Simulation summary

CsRuF3 in Pm-3m / r2SCAN meta-GGA / mean atomic volume: 16 A^3/atom
ScNiAlSi in Cmc21 / DFT (PBE) / mean atomic volume: 15 A^3/atom